Simulation summary

silicon–hydrogen bond scission in Si(OH)<sub>3</sub>-H on reaction with OH⁻ under aqueous conditions, 3 further explicit waters, etchant at 1 mol/L, associative path | r2SCAN-D4/SMD//B3LYP-D4 (remark: this method missed its lab check) | complexation free energy at 25 °C (reactant complex minus separated reactants): -14.6 kJ/mol | G(TS1) − G(separated reactants) for Si–O formation at 25 °C: 31.6 kJ/mol | free energy of intermediate 1 (adduct) at 25 °C with respect to the separated reactants: 10.8 kJ/mol | ΔG‡(TS2) with respect to the separated reactants for Si–H bond scission at 25 °C: 36.3 kJ/mol | G(INT2) − G(separated reactants) at 25 °C (bond broken, new group on the center): -10.3 kJ/mol | relative Gibbs energy of the third transition state (hydrogen transfer, 25 °C, separated reactants = 0): -10.7 kJ/mol
LiSr<sub>2</sub>Ge<sub>3</sub> (Fddd, No. 70), r2SCAN structure, axes a < b < c | HSE06 hybrid DFT (remark: its Fermi surface is small, so slight doping could change this greatly) | v<sub>F</sub> (Fermi-surface average): 2.75 ×10⁵ m/s
gaseous [MoI5]2 | PBE0-D3(BJ) (remark: a ground state's spin is unsure) | spin-state splitting E<sub>BS</sub>-singlet − E<sub>triplet</sub>: -0.6 kJ/mol
otherwise clean Si(001)-2×1, reaction PH2* → PH* + H* (decomposition of an adsorbed fragment; the group's H moves to a surface Si atom that is two bonds from its site, and its P atom bonds to a surface Si atom that is two bonds from its site) at the two atoms of one dimer (Si-PH2 and Si-H), 2.36 nm² cell | transition-state theory on RPBE//r2SCAN+rVV10 (remark: r2SCAN+rVV10 missed its lab check on barriers; a bare dimer is flat rather than buckled in some state; a spin crossing wasn't calculated) | log10(k/s⁻¹) at 400 °C: 3.9 | log10(k/s⁻¹) at 600 °C: 6.0 | log10(k/s⁻¹) at 800 °C: 7.2 | log10(k/s⁻¹) at 1000 °C: 8.1
gaseous RhO(OH)2⁺, triplet, cation of: dihydroxooxorhodium | ωB97X-D3(BJ) (remark: a ground state's spin is unsure) | Rh partial atomic charge (Hirshfeld): 1.04 e | q<sub>Hirshfeld</sub>(terminal O on central Rh): -0.06 e | Hirshfeld partial charge of each hydroxide ligand: 0.01 e | Rh Hirshfeld spin population: 1.16 | Hirshfeld spin population on the terminal O atom bonded to the central Rh: 0.79 | Hirshfeld spin density on each hydroxide ligand: 0.03
monoclinic HfO<sub>2</sub> (P2<sub>1</sub>/c, No. 14), Ti<sub>Hf</sub>–O<sub>i</sub> pair, charge +2, C1 symmetry, local vibrational mode: the only one | RPBE at r2SCAN's lattice (remark: its lab check passed, but had no case like this; may lie within the host's longitudinal optical band) | harmonic frequency: 804 cm⁻¹
interstitial H near the interface of amorphous Al2O3 on β-Ga2O3(-201), 1.2 Å into the amorphous Al2O3 from interface 2, bonded to 1 O at charge +1, bonded to 1 Ga at charge -1 | HSE06 hybrid DFT (remark: one site in one model; shallow levels aren't counted) | stable charge with the Fermi level at the VBM of β-Ga2O3: 1 e | stable charge with the Fermi level at the CBM of β-Ga2O3: -1 e
scission of surface-bound CHOH into surface-bound CH and OH on the Al/Ir termination of IrAl(110) | optB88-vdW//rev-vdW-DF2 (remark: the same calculation in rev-vdW-DF2 missed its lab check) | forward barrier E<sub>a</sub>,fwd, referenced to the adsorbed reactant: 0.40 eV
porous low-k organosilicate glass (SiCOH) with two methyl groups per three Si atoms (simulated as Si<sub>27</sub>C<sub>18</sub>O<sub>45</sub>H<sub>54</sub>), one CO2 molecule, at one cell's bottleneck, centred 2.68 Å from the nearest atom of the undisturbed glass, closest contact C to H 2.72 Å, at the transition state | r2SCAN+rVV10 (remark: the glass is a bond-switching model; a lower path may be missing) | molecular Bader charge: -0.02 e | maximum intramolecular bond distance: 1.169 Å | max. glass-atom displacement: 0.19 Å | distortion energy of the glass matrix: 0.01 eV
amorphous InGaZnO<sub>4</sub> with a low mass density of 5.24 g cm⁻³, O atom (neighbours Zn at 2.07 Å (which has 4 O), Zn at 2.07 Å (4 O), In at 2.09 Å (4 O), In at 2.21 Å (5 O); 2.73 Å from the defect) at an O vacancy (charge +2; the missing O was bonded to 2 In, 1 Ga and 1 Zn; nearest metals Zn at 1.9 Å, Ga at 2.0 Å, In at 2.3 Å, In at 3.1 Å and In at 3.6 Å) | r2SCAN meta-GGA (remark: not checked against measurements; a learned potential made the glass; includes a lasting rearrangement of the glass; without the cell's charged background, about 0.2 eV higher per unit of positive charge; with the core hole its sign may differ) | initial-state O 1s core-level binding energy shift relative to the O average in the defect-free film: 0.28 eV | initial-state O 1s core-level shift (CLS) from the same atom's binding energy in the pristine structure: 0.91 eV
bare (111)-oriented rhodium surface, ordered monolayer of the phosphonic acid C12H27O3P (R-PO(OH)2 → RPO3H* + ½ H2, R = dodecyl), 4.6 molecules per nm², 2 per cell | rev-vdW-DF2 (remark: this kind of calculation missed its lab check; such changes were mostly too negative) | ΔΦ: -1.84 eV
a C dangling bond (backed by three C, a C on a Si site of the top layer) near the interface of SiO2 on the polar faces of 4H-SiC (model 4), 0.9 Å into the 4H-SiC from interface 1, the Si face, (0001), of 4H-SiC against SiO2, total charge 0, reaction: C• + H2 → C-H + H | r2SCAN meta-GGA (remark: one path at one site in one model; the same calculation in HSE06 missed its lab check) | initial-state energy relative to the isolated neutral dangling bond and gas-phase H<sub>2</sub>: 0.11 eV | transition-state energy relative to the isolated neutral dangling bond and gas-phase H<sub>2</sub>: 0.68 eV | E<sub>FS</sub> relative to neutral DB + H<sub>2</sub>(g): 0.57 eV | asymptotic reaction energy (separated reactants to separated products): 0.61 eV
gas-phase reaction Ru(iPr-amd)2 + H2O → Ru(OH)(iPr-amd) + HiPr-amd, iPr-amd: N,N'-diisopropylacetamidinato | r2SCAN-D4//PBE0-D3(BJ) (remark: not checked against measurements; the saddle lies below the separated products; the barrier from the reactants' complex may be much higher) | ΔH^‡ at 298 K for one step, referenced to isolated reactants: -12.9 kJ/mol
Si-terminated MoSi<sub>2</sub>(10-11) slab (hexagonal bulk structure) with SiF<sub>3</sub>I adsorbed | rev-vdW-DF2 (remark: this method missed its lab check on binding energies) | harmonic Gibbs free energy of adsorption at 10 Pa and 200 °C: 0.87 eV | harmonic Gibbs free energy of adsorption at 10 Pa and 300 °C: 1.11 eV | harmonic Gibbs free energy of adsorption at 10 Pa and 400 °C: 1.35 eV
the reaction Al(CH3)I* → Al(CH3)* + I* on Mo(111) | harmonic transition-state theory on optB88-vdW//rev-vdW-DF2 (remark: the same calculation in rev-vdW-DF2 missed its lab check on barriers; no saddle, as the path falls straight to the products) | log10 k<sub>f</sub>(200 °C) in s⁻¹: 12.3 | log10 k<sub>f</sub>(300 °C) in s⁻¹: 12.3 | log10 k<sub>f</sub>(400 °C) in s⁻¹: 12.4 | 300 °C reverse rate constant per site at unit coverages, log10(k/s⁻¹): 7.1
D019 Al<sub>3</sub>Y (P6<sub>3</sub>/mmc, No. 194) | r2SCAN meta-GGA (remark: not checked against measurements) | specific Sharvin conductance, (0001) plane: 0.566 ×10¹⁵ S/m² | specific Sharvin conductance, (10-10) plane: 0.309 ×10¹⁵ S/m² | specific Sharvin conductance, (11-20) plane: 0.318 ×10¹⁵ S/m² | specific Sharvin conductance, (10-11) plane: 0.486 ×10¹⁵ S/m² | orientation-averaged ballistic conductance per unit area: 0.417 ×10¹⁵ S/m²
gaseous In(OH)3, name: trihydroxoindium | r2SCAN-D4//ωB97X-D3(BJ) (remark: not checked against measurements) | IE_v: 10.40 eV | adiabatic ionization potential: 10.09 eV | E(neutral) − E(anion) with both at the neutral equilibrium geometry: 0.52 eV | electron affinity (adiabatic): 1.42 eV | first VDE of the corresponding monoanion: 2.45 eV
gallium-doped Hf<sub>0.5</sub>Zr<sub>0.5</sub>O<sub>2</sub> in the polar Pca2_1 phase, Ga on 6.25% of cation sites with compensating V_O on 1.56% of O sites, stress-free, one quasi-random Hf15Zr15Ga2O63 cell, single domain, axis 1 the long one and 3 along the polarization as counted from fluorite | DFT (PBEsol) (remark: not checked against measurements) | d<sub>33</sub>: -1.4 pm/V | d<sub>31</sub>: -2.8 pm/V | d<sub>32</sub>: -2.8 pm/V | d<sub>15</sub>: -3.7 pm/V | d<sub>24</sub>: 13.5 pm/V | clamped-film piezoelectric coefficient d33,f along c: -3.17 pm/V
Be/O co-doped AlN (8.33% Be on metal sites, 8.33% O on anion sites) constrained to the flat-layered hexagonal geometry, stress-free, one quasi-random Al44Be4N44O4 cell | HSE06 on r2SCAN+rVV10 geometries (remark: not checked against measurements) | valence band top measured from that of the wurtzite phase, using anion alignment: 1.14 eV | ΔE<sub>c</sub> relative to wurtzite (anion-aligned): 0.33 eV
the reaction SiH2Cl2* → SiHCl2* + H* on Co/Si-terminated CoSi(100) | r2SCAN+rVV10//rev-vdW-DF2 (remark: the same calculation in rev-vdW-DF2 missed its lab check; it probably has a faster way to split; the slab's lower magnetic state isn't used) | forward barrier E<sub>a</sub>,fwd, referenced to the adsorbed reactant: 0.34 eV | transition-state level on the energy profile, with the gas-phase reactant as zero: -1.54 eV
bare anatase TiO2(101), reacted HBr (split into Br (on Ti) and H (on O)), coverage 0.86 per nm² | r2SCAN on r2SCAN+rVV10 geometries (remark: other products may be lower) | vacuum level with the adsorbate relative to that of the adsorbate-free surface: 0.31 eV
gas-phase ion-pair formation e⁻ + HfH(NMe2)3 → Hf(NMe2)3⁺ + H⁻ + e⁻ | r2SCAN-D4//ωB97X-D3(BJ) (remark: not checked against measurements) | thermochemical reaction threshold ΔE(0 K): 8.01 eV
reaction AlH3(N(CH3)3)* → AlH2(N(CH3)3)* + H* on Al/Ni-terminated NiAl(110) precovered with 22.4 Ni per nm², 0.94 nm² cell | rev-vdW-DF2 | d(Al–H) at the transition state for the bond being cleaved: 2.10 Å | TS imaginary mode frequency with a frozen slab (absolute value): 250 cm⁻¹ | net QTAIM charge on the adsorbate in the transition state: 0.81 e | E<sub>ZPE</sub>(TS) − E<sub>ZPE</sub>(IS): -0.02 eV
freestanding (001)-oriented monoclinic Hf<sub>0.5</sub>Zr<sub>0.5</sub>O<sub>2</sub> (P21/c) thin film with a thickness of 2 cation layers, Hf and Zr in alternate planes, with 2 H2O taken up on each face per 27 Å² cell | HSE06 on r2SCAN+rVV10 geometries (remark: this method missed its lab check; sensitive to the arrangement of H; the k-mesh can miss a band edge) | ionization energy (IE) from the bulk VBM to the higher of the two faces' vacuum levels: 7.16 eV | ionization energy from the bulk VBM at the surface with the lower vacuum level: 6.90 eV